DFT results

* wurtzite-structure AlN with 50% of its cation sites occupied by Sc, (0001)-oriented film at +1% epitaxial strain, biaxial, one Al₂₄Sc₂₄N₄₈ special quasirandom structure, uniform switching through the hexagonal layered (h-BN-type) phase: r2SCAN+rVV10 volume per cation site at the transition state 22.37 Å^3, c/a ratio at the transition state 1.293, computed band gap Eg (at the transition state) 1.31 eV
* vacancy-compensated Al-doped ZrO₂ (monoclinic, P21/c) with 6.25% Al on cation sites and 1.56% vacancies on O sites, epitaxial constraint: polar phase (001), biaxial strain -2%, orientation of lowest energy for this phase, 1 SQS, Zr₃₀Al₂O₆₃: r2SCAN+rVV10 volume per cation 33.83 Å^3, in-plane film stress, averaged over the two in-plane directions (tensile > 0) -7.9 GPa
* tetragonal P42/nmc phase of ZrO₂ with Al (12.5% of cation sites) and Ge (6.25% of cation sites), charge-balanced by vacancies on 3.12% of the O sublattice, fully relaxed Zr₂₆Al₄Ge₂O₆₂ supercell, one special quasi-random structure: r2SCAN+rVV10 (remark: the tetragonal cell is distorted, and is tetragonal only on average) volume per cation 32.88 Å^3
* layered hexagonal (held flat) GaN with Zn on 4.17% of the cation sites and Ta on 2.08% of the cation sites, stress-free, one quasi-random Ga45Zn2TaN48 cell: r2SCAN+rVV10 volume per cation 22.35 Å^3, axial ratio c/a 1.426
* h-BN-like GaN with 16.7% Sc substitution on the cation sublattice, layers constrained to be planar, Ga₄₀Sc₈N₄₈ SQS supercell, one configuration, coherent with wurtzite (0001) at -3% biaxial strain: r2SCAN+rVV10 volume per cation 24.47 Å^3, axial ratio c/a 1.829, in-plane film stress, averaged over the two in-plane directions (tensile > 0) -17.5 GPa
* antipolar Pbca Hf₀.₅Zr₀.₅O₂ co-doped with 12.5% Al and 6.25% Ge on the cation sublattice and charge-compensated by 3.12% vacancies on the O sublattice, fully relaxed Hf₁₃Zr₁₃Al₄Ge₂O₆₂ supercell, one special quasi-random structure: r2SCAN+rVV10 volume per cation 32.28 Å^3
* tetragonal polymorph of ZrO₂ (P42/nmc) with 3.12% of its cation sites taken by Mg and 3.12% by Mo, fully relaxed Zr₃₀MgMoO₆₄ supercell, one special quasi-random structure: r2SCAN+rVV10 volume per cation 33.55 Å^3
* wurtzite AlN with Er on 25% of the cation sites, stress-free, one quasi-random Al36Er12N48 cell: r2SCAN+rVV10 volume per cation 23.70 Å^3, axial ratio c/a 1.560, ū (cell-averaged internal parameter) 0.3896
* tetragonal polymorph of Hf₀.₅Zr₀.₅O₂ (P42/nmc) with 6.25% of its cation sites taken by Y and 6.25% by Ta, epitaxial constraint: polar phase (001), biaxial strain 0%, orientation of lowest energy for this phase, 1 SQS, Hf₁₄Zr₁₄Y₂Ta₂O₆₄: r2SCAN+rVV10 volume per cation 33.69 Å^3, in-plane film stress, averaged over the two in-plane directions (tensile > 0) 0.2 GPa
* Pca2₁ Hf₀.₅Zr₀.₅O₂ with Mg on 3.12% and W on 3.12% of the cation sites, fully relaxed Hf₁₅Zr₁₅MgWO₆₄ supercell, one special quasi-random structure: r2SCAN+rVV10 volume per cation 33.36 Å^3, d_polar, anion average, referenced to fluorite sites 0.282 Å
* polar orthorhombic (Pca21) Hf0.5Zr0.5O2 with Ga on 6.25% of the cation sites and compensating vacancies on 1.56% of the O sites, (001) film at -3% biaxial strain, one quasi-random Hf15Zr15Ga2O63 cell, uniform polarization reversal with the polar and spacer layers swapping roles: r2SCAN+rVV10 volume per cation site at the transition state 31.97 Å^3, computed band gap Eg (at the transition state) 4.03 eV
* antipolar orthorhombic (Pbca) ZrO2 with Ge on 18.8% of the cation sites, stress-free, one quasi-random Zr26Ge6O64 cell: r2SCAN+rVV10 volume per cation 32.92 Å^3